Simulation summary

WMoTe₂S₂ (P6̄m2), calculated at 600 K; r²SCAN+rVV10; lattice thermal conductivity κL in the a direction: 26 W/m·K; lattice thermal conductivity along the b axis: 26 W/m·K; lattice thermal conductivity along the c axis: 0.69 W/m·K
NH₄I phase III; r²SCAN+rVV10; F_vib including zero-point energy at 50 K: 229 meV per atom; F_vib including zero-point energy at 100 K: 226 meV per atom; F_vib including zero-point energy at 200 K: 215 meV per atom; F_vib including zero-point energy at 298 K: 199 meV per atom; F_vib including zero-point energy at 600 K: 127 meV per atom; F_vib including zero-point energy at 1000 K: -4 meV per atom